Calculated properties

gaseous SeBr⁺, triplet, cation of: selenium monobromide | ωB97X-D3(BJ) | q<sub>Hirshfeld</sub>(Se): 0.62 e | q<sub>Hirshfeld</sub>(Br): 0.38 e | Hirshfeld N<sub>α</sub> − N<sub>β</sub> for the Se atom: 1.52 | Hirshfeld N<sub>α</sub> − N<sub>β</sub> for the Br atom: 0.48
gaseous SeI2, name: selenium diiodide | ωB97X-D3(BJ) | q<sub>Hirshfeld</sub>(Se): 0.02 e | Hirshfeld atomic charge of each I: -0.01 e
gaseous Se(SiMe3)F⁺, doublet, cation of: fluoro(trimethylsilyl)selenium | ωB97X-D3(BJ) | q<sub>Hirshfeld</sub>(Se): 0.55 e | Hirshfeld charge on the trimethylsilyl ligand: 0.51 e | q<sub>Hirshfeld</sub>(F): -0.06 e | Hirshfeld N<sub>α</sub> − N<sub>β</sub> for the Se atom: 0.84 | Hirshfeld spin population on the trimethylsilyl ligand: 0.06 | Hirshfeld N<sub>α</sub> − N<sub>β</sub> for the F atom: 0.10
gaseous SeH(SH)⁻, doublet, anion of: hydrido(sulfanyl)selenium | ωB97X-D3(BJ) | q<sub>Hirshfeld</sub>(Se): -0.48 e | Hirshfeld atomic charge of the terminal H on the Se centre: -0.02 e | SH group Hirshfeld charge: -0.51 e | Hirshfeld N<sub>α</sub> − N<sub>β</sub> for the Se atom: 0.52 | Hirshfeld spin population ρ<sub>spin</sub> of the single-atom H substituent on the central Se: 0.01 | Hirshfeld spin population on the sulfanyl ligand: 0.47
gaseous Se(OMe)2, name: dimethoxoselenium | ωB97X-D3(BJ) | q<sub>Hirshfeld</sub>(Se): 0.23 e | Hirshfeld charge per OMe ligand: -0.12 e
gaseous SeO2F⁻, singlet, anion of: fluorodioxoselenium | ωB97X-D3(BJ) | q<sub>Hirshfeld</sub>(Se): 0.33 e | Hirshfeld atomic charge of each O: -0.50 e | q<sub>Hirshfeld</sub>(F): -0.32 e
gaseous Se(CF3)Cl⁺, doublet, cation of: chloro(trifluoromethyl)selenium | ωB97X-D3(BJ) | q<sub>Hirshfeld</sub>(Se): 0.57 e | q<sub>Hirshfeld</sub>(CF3): 0.21 e | q<sub>Hirshfeld</sub>(Cl): 0.21 e | Hirshfeld N<sub>α</sub> − N<sub>β</sub> for the Se atom: 0.75 | spin population on CF₃ (Hirshfeld): 0.03 | Hirshfeld N<sub>α</sub> − N<sub>β</sub> for the Cl atom: 0.23
gaseous SeHBr⁻, doublet, anion of: bromohydridoselenium | ωB97X-D3(BJ) | q<sub>Hirshfeld</sub>(Se): -0.39 e | q<sub>Hirshfeld</sub>(H): 0.00 e | q<sub>Hirshfeld</sub>(Br): -0.61 e | Hirshfeld N<sub>α</sub> − N<sub>β</sub> for the Se atom: 0.65 | Hirshfeld N<sub>α</sub> − N<sub>β</sub> for the H atom: 0.01 | Hirshfeld N<sub>α</sub> − N<sub>β</sub> for the Br atom: 0.34
gaseous Se(NHMe)2, name: bis(methylamido)selenium | ωB97X-D3(BJ) | q<sub>Hirshfeld</sub>(Se): 0.13 e | Hirshfeld charge on each methylamido ligand: -0.06 e
gaseous SeH(OtBu)⁺, doublet, cation of: (tert-butoxo)hydridoselenium | ωB97X-D3(BJ) (remark: the ion is at best metastable) | q<sub>Hirshfeld</sub>(Se): 0.56 e | Hirshfeld atomic charge of the terminal H on the Se centre: 0.12 e | Hirshfeld charge q(OtBu): 0.32 e | Hirshfeld N<sub>α</sub> − N<sub>β</sub> for the Se atom: 0.64 | Hirshfeld spin population ρ<sub>spin</sub> of the single-atom H substituent on the central Se: 0.01 | Hirshfeld ρ<sub>spin</sub>(OtBu): 0.35
gaseous SeO2Br, name: bromodioxoselenium | ωB97X-D3(BJ) | q<sub>Hirshfeld</sub>(Se): 0.59 e | Hirshfeld atomic charge of each O: -0.28 e | q<sub>Hirshfeld</sub>(Br): -0.02 e | Hirshfeld N<sub>α</sub> − N<sub>β</sub> for the Se atom: 0.25 | Hirshfeld N<sub>α</sub> − N<sub>β</sub> for each O atom: 0.26 | Hirshfeld N<sub>α</sub> − N<sub>β</sub> for the Br atom: 0.23
gaseous SeBr(NH2)⁺, doublet, cation of: amidobromoselenium | ωB97X-D3(BJ) | q<sub>Hirshfeld</sub>(Se): 0.55 e | q<sub>Hirshfeld</sub>(Br): 0.19 e | Hirshfeld charge of the amido ligand: 0.27 e | Hirshfeld N<sub>α</sub> − N<sub>β</sub> for the Se atom: 0.57 | Hirshfeld N<sub>α</sub> − N<sub>β</sub> for the Br atom: 0.09 | Hirshfeld N<sub>α</sub> − N<sub>β</sub> for the amido ligand: 0.34